With r2SCAN on HSE06 geometries, we obtain for the complex formed by germanium incorporated on the zirconium sublattice and chlorine incorporated on the oxygen sublattice in monoclinic ZrO2 (charge 0, spin 1/2, on the O site with 3 Zr at a mean 2.09 Å, about C1 symmetry, nucleus: O with 3 Zr at 2.13 to 2.28 Å and 1 Ge at 2.16 Å, 2.16 Å from the atom with the most spin) (remark: this charge is never the stable one; in a test radical the isotropic part was over 25% off the all-electron value) an isotropic ¹⁷O hyperfine coupling a of -105 MHz and an axial ¹⁷O hyperfine coupling b (A∥ = a + 2b) of -15.3 MHz. With DD-PBE0 on HSE06 geometries, we obtain for the complex formed by tungsten incorporated on the hafnium sublattice and silicon incorporated on the hafnium sublattice in monoclinic HfO2 in P2_1/c, #14 (charge -2, spin 1, about C1 symmetry, nucleus: O with 3 Hf at 2.04 to 2.15 Å, 2.76 Å from the atom with the most spin) (remark: may be spin-contaminated) an isotropic ¹⁷O hyperfine coupling a of -19.2 MHz, an axial ¹⁷O hyperfine coupling b (A∥ = a + 2b) of -2.52 MHz, a quadrupole coupling eQVzz/h of ¹⁷O of 1.90 MHz and a net spin on the atom (in its Voronoi cell) of 0.055 electrons. With PBEsol on HSE06 geometries, we obtain for the complex formed by fluorine incorporated on the oxygen sublattice and fluorine incorporated on the oxygen sublattice in theta-Al2O3 (charge +1, spin 1/2, on the O site with 3 Al at a mean 1.83 Å and the O site with 3 Al at a mean 1.79 Å, about C1 symmetry, nucleus: O with 3 Al at 1.76 to 1.88 Å, 3.07 Å from the atom with the most spin) (remark: this charge is never the stable one) an isotropic ¹⁷O hyperfine coupling a of -34.2 MHz, an axial ¹⁷O hyperfine coupling b (A∥ = a + 2b) of -4.28 MHz, a quadrupole coupling eQVzz/h of ¹⁷O of 2.80 MHz and a net spin on the atom (in its Voronoi cell) of 0.048 electrons. Calculations on the complex formed by phosphorus incorporated on the silicon sublattice and boron incorporated on the silicon sublattice in HfSiO4 in I4_1/amd, #141 (charge +1, spin 1/2, about Cs symmetry, nucleus: O with 1 B at 1.46 Å and 2 Hf at 2.15 to 2.20 Å, 2.5 Å from the atom with the most spin, mean of 2 alike) with HSE06 yield an isotropic ¹⁷O hyperfine coupling a of -4.15 MHz, an axial ¹⁷O hyperfine coupling b (A∥ = a + 2b) of -7.68 MHz, a quadrupole coupling eQVzz/h of ¹⁷O of -3.98 MHz, a field-gradient asymmetry η of 0.49, a net spin on the atom (in its Voronoi cell) of 0.042 electrons and a net s spin on the atom (in its PAW sphere) of 0.001 electrons. Calculations on iridium incorporated on the titanium sublattice in rutile TiO2 in P4_2/mnm, #136 (charge +2, spin 3/2, about D2h symmetry, nucleus: O with 3 Ti at 1.93 to 2.00 Å, 3.5 Å from the atom with the most spin, mean of 4 alike) with PBEsol on HSE06 geometries yield an isotropic ¹⁷O hyperfine coupling a of -0.24 MHz, an axial ¹⁷O hyperfine coupling b (A∥ = a + 2b) of -0.73 MHz and a net spin on the atom (in its Voronoi cell) of 0.012 electrons. With PBEsol on HSE06 geometries, we obtain for the complex formed by tungsten incorporated on the hafnium sublattice and aluminum incorporated on the zirconium sublattice in HfZrO4 in Pc, #7 (polar orthorhombic phase, Hf and Zr in alternate (001) planes, charge +2, spin 1/2, about C1 symmetry, nucleus: O with 1 Al at 1.93 Å, 1 Hf at 2.28 Å and 1 Zr at 2.53 Å, with the most spin) an isotropic ¹⁷O hyperfine coupling a of -26.9 MHz, an axial ¹⁷O hyperfine coupling b (A∥ = a + 2b) of -89.6 MHz, a quadrupole coupling eQVzz/h of ¹⁷O of -8.84 MHz and a net spin on the atom (in its Voronoi cell) of 0.597 electrons. With DD-PBE0 on HSE06 geometries, we obtain for Cr on La's site in hexagonal La2O3 in P-3m1 (charge +1, spin 1, about C3v symmetry, nucleus: O with 1 Cr at 1.77 Å and 3 La at 2.62 to 2.69 Å, 1.77 Å from the atom with the most spin, mean of 3 alike) an isotropic ¹⁷O hyperfine coupling a of 1.28 MHz, an axial ¹⁷O hyperfine coupling b (A∥ = a + 2b) of -6.23 MHz, a quadrupole coupling eQVzz/h of ¹⁷O of -2.47 MHz and a net spin on the atom (in its Voronoi cell) of 0.016 electrons. With PBEsol on HSE06 geometries, we obtain for the complex formed by lanthanum incorporated on the zirconium sublattice and lanthanum incorporated on the zirconium sublattice in ZrSiO4 in I4_1/amd, #141 (charge +2, spin 2, about C2 symmetry, nucleus: O with 1 Si at 1.65 Å and 1 Zr at 2.12 Å, with the most spin, mean of 2 alike) (remark: the defect's images may have set the spin's place) an isotropic ¹⁷O hyperfine coupling a of -6.74 MHz, an axial ¹⁷O hyperfine coupling b (A∥ = a + 2b) of -17.5 MHz, a quadrupole coupling eQVzz/h of ¹⁷O of -6.50 MHz and a net spin on the atom (in its Voronoi cell) of 0.446 electrons. Calculations on Ag on Zn's site next to a vacancy of O in wurtzite ZnO in P63mc (charge 0, spin 1/2, about Cs symmetry, nucleus: O with 4 Zn at 1.94 to 2.00 Å, 4.35 Å from the atom with the most spin, mean of 2 alike) with HSE06 (remark: this charge is never the stable one) yield an isotropic ¹⁷O hyperfine coupling a of -11.1 MHz, an axial ¹⁷O hyperfine coupling b (A∥ = a + 2b) of -3.95 MHz, a quadrupole coupling eQVzz/h of ¹⁷O of -0.81 MHz, a field-gradient asymmetry η of 0.24, a net spin on the atom (in its Voronoi cell) of 0.024 electrons and a net s spin on the atom (in its PAW sphere) of 0.001 electrons. Calculations on the complex formed by the oxygen vacancy and fluorine incorporated on the oxygen sublattice in rutile GeO2 (charge 0, spin 1/2, about C2v symmetry, nucleus: O with 3 Ge at 1.87 to 1.92 Å, 3.48 Å from the atom with the most spin, mean of 4 alike) with DD-PBE0 on HSE06 geometries yield an isotropic ¹⁷O hyperfine coupling a of -2.44 MHz, an axial ¹⁷O hyperfine coupling b (A∥ = a + 2b) of -0.22 MHz, a quadrupole coupling eQVzz/h of ¹⁷O of 7.96 MHz and a net spin on the atom (in its Voronoi cell) of 0.001 electrons. With DD-PBE0 on HSE06 geometries, we obtain for gold incorporated on the titanium sublattice in antiferrodistortive SrTiO3 (charge 0, spin 1/2, about C1 symmetry, nucleus: O with 1 Ti at 1.87 Å, 1 Au at 2.14 Å and 3 Sr at 2.54 to 2.89 Å, 2.14 Å from the atom with the most spin) (remark: this charge is never the stable one; some of the distortion may be the host's own) an isotropic ¹⁷O hyperfine coupling a of -110 MHz, an axial ¹⁷O hyperfine coupling b (A∥ = a + 2b) of -32.5 MHz, a quadrupole coupling eQVzz/h of ¹⁷O of -5.35 MHz and a net spin on the atom (in its Voronoi cell) of 0.200 electrons. With HSE06, we obtain for In on Ga's site next to interstitial O in beta-Ga2O3 in C2/m (charge -1, spin 1/2, on the Ga site with 6 O at a mean 2.00 Å, about C1 symmetry, nucleus: O with 2 Ga at 1.85 to 1.86 Å and 1 In at 2.11 Å, 2.16 Å from the atom with the most spin) (remark: this charge is never the stable one) an isotropic ¹⁷O hyperfine coupling a of -41.4 MHz, an axial ¹⁷O hyperfine coupling b (A∥ = a + 2b) of -34.7 MHz, a quadrupole coupling eQVzz/h of ¹⁷O of -2.31 MHz, a field-gradient asymmetry η of 0.41, a net spin on the atom (in its Voronoi cell) of 0.189 electrons and a net s spin on the atom (in its PAW sphere) of 0.006 electrons. With PBEsol on HSE06 geometries, we obtain for the complex formed by an interstitial sodium atom and tin incorporated on the silicon sublattice in low quartz (SiO2) (charge 0, spin 1/2, about C1 symmetry, nucleus: O with 1 Si at 1.59 Å, 1 Sn at 2.03 Å and 1 Na at 2.34 Å, 2.03 Å from the atom with the most spin) an isotropic ¹⁷O hyperfine coupling a of -15.5 MHz, an axial ¹⁷O hyperfine coupling b (A∥ = a + 2b) of -3.95 MHz, a quadrupole coupling eQVzz/h of ¹⁷O of -4.39 MHz and a net spin on the atom (in its Voronoi cell) of 0.025 electrons. With HSE06, we obtain for the complex formed by an interstitial hydrogen atom and hafnium incorporated on the yttrium sublattice in cubic Y2O3 in Ia-3, #206 (charge +1, spin 1/2, on the Y site with 6 O at a mean 2.28 Å, about C1 symmetry, nucleus: O with 4 Y at 2.26 to 2.33 Å and 1 H at 2.42 Å, 2.42 Å from the atom with the most spin) (remark: this charge is never the stable one) an isotropic ¹⁷O hyperfine coupling a of -20.9 MHz, an axial ¹⁷O hyperfine coupling b (A∥ = a + 2b) of -13.8 MHz, a quadrupole coupling eQVzz/h of ¹⁷O of -1.26 MHz, a field-gradient asymmetry η of 0.54, a net spin on the atom (in its Voronoi cell) of 0.080 electrons and a net s spin on the atom (in its PAW sphere) of 0.003 electrons. With HSE06, we obtain for N on O's site next to interstitial H in MgO in Fm-3m (charge -1, spin 1/2, about Cs symmetry, nucleus: O with 1 H at 1.91 Å and 6 Mg at 2.02 to 2.26 Å, 1.91 Å from the atom with the most spin, mean of 2 alike) (remark: this charge is never the stable one) an isotropic ¹⁷O hyperfine coupling a of -92.2 MHz, an axial ¹⁷O hyperfine coupling b (A∥ = a + 2b) of -20.7 MHz, a net spin on the atom (in its Voronoi cell) of 0.123 electrons, a net s spin on the atom (in its PAW sphere) of 0.011 electrons and a net p spin on the atom (in its PAW sphere) of 0.102 electrons.